Simulation summary

KRuO4 (I41/a) (+3% biaxial strain in the (110) plane) was studied in SevenNet-0 (machine-learned potential), where its total energy per atom referenced to zero strain equals 2.666 meV atom⁻¹ and its mean in-plane stress (negative in compression) equals 0.722 GPa.
Sr2MgIrO6 (No. 225) ((001) in-plane biaxial strain of -3.6%, no out-of-plane cell relaxation) was studied in PET-OMat-S (machine-learned potential) (remark: not the ground state), where its total energy per atom referenced to zero strain equals 35.70 meV atom⁻¹ and its mean in-plane stress (negative in compression) equals -13.89 GPa.
Within MACE-MPA-0 (machine-learned potential), ordered Hf0.2Zr0.8N (No. 87) ((100) in-plane biaxial strain of +3.6%, no out-of-plane cell relaxation) is found to have a total energy per atom referenced to zero strain of 51.99 meV atom⁻¹ and a mean in-plane stress (negative in compression) of 17.14 GPa.
Within GGA-PBE, Nb3Sb (No. 223) ((001) in-plane biaxial strain of -3.6%) is found to have a total energy per atom referenced to zero strain of 57.41 meV atom⁻¹ and a mean in-plane stress (negative in compression) of -14.55 GPa.
Within GGA-PBE, ordered AgCl0.5Br0.5 (No. 166) ((0001) in-plane biaxial strain of +3%) is found to have a total energy per atom referenced to zero strain of 4.315 meV atom⁻¹ and a mean in-plane stress (negative in compression) of 1.021 GPa.
Within GGA-PBE, YPt2Ga2 (I4/mmm) (-4.5% biaxial strain in the (110) plane) (remark: doubtful) is found to have a total energy per atom referenced to zero strain of 16.55 meV atom⁻¹.
CaHgOS (P63mc) (-0.8% biaxial strain in the (0001) plane) was studied in GGA-PBEsol, where its total energy per atom referenced to zero strain equals 0.866 meV atom⁻¹ and its mean in-plane stress (negative in compression) equals -0.907 GPa.
Cs3NbAl2C3 (P-62m) (+2.25% shear strain between [1-100] and [11-20]) was studied in SevenNet-l3i5 (machine-learned potential), where its total energy per atom referenced to zero strain equals 1.196 meV atom⁻¹ and its shear stress τ equals 0.759 GPa.
Within GGA-PBE, Sn3Ge4Si3 (R3m) (+3.6% shear strain between [1-100] and [0001]) is found to have a total energy per atom referenced to zero strain of 3.606 meV atom⁻¹ and a shear stress τ of 1.200 GPa.
CsCu2Cl3 (No. 63) ((001) in-plane biaxial strain of +4.5%) was studied in GGA-PBEsol, where its total energy per atom referenced to zero strain equals 4.336 meV atom⁻¹ and its mean in-plane stress (negative in compression) equals 0.723 GPa.
A nanosheet of boron nitride (BN) (uniaxial strain of -1.2% parallel to the shortest primitive vector) was studied in DFT-LDA, where its total energy per atom referenced to zero strain equals 3.792 meV atom⁻¹ and its uniaxial stress (tension positive) equals -3.496 N/m.
Fe6Co2PtNi3 (Pm) (+2.4% biaxial strain in the (001) plane) was studied in EAM (force field), where its total energy per atom referenced to zero strain equals -1.877 meV atom⁻¹ and its mean in-plane stress (negative in compression) equals -2.139 GPa.
TiTaAl2 (P3m1) (-2.4% biaxial strain in the (0001) plane) was studied in GGA-PBE, where its total energy per atom referenced to zero strain equals 17.13 meV atom⁻¹ and its mean in-plane stress (negative in compression) equals -6.538 GPa.
Within DFT-LDA, FeNbSe4 (No. 8) ((100) in-plane biaxial strain of +1%) (remark: doubtful: it includes the strain energy of another functional's geometry) is found to have a total energy per atom referenced to zero strain of 3.516 meV atom⁻¹.
chalcopyrite copper indium selenide (uniaxially strained by +2.25% along [110], zero transverse strain) was studied in MACE-MPA-0 (machine-learned potential), where its total energy per atom referenced to zero strain equals 3.210 meV atom⁻¹ and its longitudinal stress in uniaxial tension (+) or compression (−) equals 1.766 GPa.
Within PET-OMat-S (machine-learned potential), TlGaBi2 (No. 123) (uniaxial [100] strain of -1.6%) is found to have a total energy per atom referenced to zero strain of 0.815 meV atom⁻¹ and a longitudinal stress in uniaxial tension (+) or compression (−) of -0.533 GPa.